First-principles data

Formula & Case & Theory & Remark & Result \\
\hline
SiMe3Cl adsorbed on β-Si3N4(10-10) with 4.5 NH2 and 4.5 NH per nm² & molecular adsorbate, areal density 0.76 nm⁻² & r2SCAN+rVV10 & - & deformation energy of the surface 0.02 eV; deformation energy of the adsorbate 0.01 eV; interaction energy of the deformed adsorbate and surface -0.63 eV; nonlocal dispersion term of the adsorption energy -0.37 eV \\
MoO$_{2}$Cl$_{2}$ on fluorinated bixbyite Y$_{2}$O$_{3}$(111) (9.3 F/nm²) & molecular adsorbate, areal density 0.52 nm⁻² & r2SCAN+rVV10 & one of several forms of this termination & deformation energy of the surface 1.41 eV; deformation energy of the adsorbate 2.17 eV; interaction energy of the deformed adsorbate and surface -5.80 eV; nonlocal dispersion term of the adsorption energy -0.43 eV; zero-point energy change on adsorption 0.03 eV; highest harmonic wavenumber of the adsorbate 991 cm-1 \\
adsorbed Si$_{2}$Cl$_{6}$ on bare Ti(0001) & molecular adsorbate, areal density 0.84 nm⁻² & r2SCAN+rVV10 & the slab's magnetism is unchecked; the slab's magnetism is probably much exaggerated; at best metastable, as a reacted form is lower in r2SCAN+rVV10 & deformation energy of the surface 0.05 eV; deformation energy of the adsorbate 0.01 eV; interaction energy of the deformed adsorbate and surface -0.63 eV; nonlocal dispersion term of the adsorption energy -0.44 eV \\
SiMe3Cl adsorbed on Ge(110), with one H on each top Ge atom & molecular adsorbate, areal density 0.74 nm⁻² & r2SCAN+rVV10 & - & deformation energy of the surface 0.00 eV; deformation energy of the adsorbate 0.00 eV; interaction energy of the deformed adsorbate and surface -0.30 eV; nonlocal dispersion term of the adsorption energy -0.23 eV \\
MoO$_{2}$Cl$_{2}$ on Pt(111) bearing a (2×2) quarter layer of O at fcc sites & molecular adsorbate, areal density 0.94 nm⁻² & r2SCAN+rVV10 & the program warned about an electronic state; a bond of the surface opens & deformation energy of the surface 2.46 eV; deformation energy of the adsorbate 2.63 eV; interaction energy of the deformed adsorbate and surface -7.16 eV; nonlocal dispersion term of the adsorption energy -0.69 eV; zero-point energy change on adsorption 0.03 eV; highest harmonic wavenumber of the adsorbate 1011 cm-1 \\
MgCp2 adsorbed on hydroxylated monoclinic HfO2(001), with 7.6 bridging OH per nm² & molecular adsorbate, areal density 0.95 nm⁻² & r2SCAN+rVV10 & partly dissociated, with a bond stretched by over 18% & deformation energy of the surface 0.76 eV; deformation energy of the adsorbate 1.83 eV; interaction energy of the deformed adsorbate and surface -3.82 eV; nonlocal dispersion term of the adsorption energy -0.73 eV \\
acetic acid adsorbed on bare zinc-blende ZnS(110) & molecular adsorbate, areal density 0.82 nm⁻² & r2SCAN+rVV10 & - & deformation energy of the surface 0.17 eV; deformation energy of the adsorbate 0.08 eV; interaction energy of the deformed adsorbate and surface -1.34 eV; nonlocal dispersion term of the adsorption energy -0.23 eV \\
SOCl$_{2}$ on the fully Si–H terminated Si(111) surface & molecular adsorbate, areal density 0.87 nm⁻² & r2SCAN+rVV10 & at best metastable, as a reacted form is lower in r2SCAN+rVV10 & deformation energy of the surface 0.01 eV; deformation energy of the adsorbate 0.00 eV; interaction energy of the deformed adsorbate and surface -0.31 eV; nonlocal dispersion term of the adsorption energy -0.22 eV; zero-point energy change on adsorption 0.01 eV; highest harmonic wavenumber of the adsorbate 1262 cm-1 \\